Calculations on the (110) surface plane of Hf-Ta-Mn compound Hf$_{3}$TaMn$_{4}$ (P4/mmm, no. 123) (6.6 Å film) with GGA-PBEsol yield a work function of 4.49 eV. Calculations on the (010) surface plane of La$_{3}$Bi$_{2}$Te (lanthanum bismuth telluride) (Immm, no. 71) (9.8 Å film) with r²SCAN yield a ⟨d$_{NN}$⟩ of 3.233 angstrom, a film thickness measured between the outermost atomic centers of 6.820 angstrom and a minimum interatomic distance of 3.160 angstrom.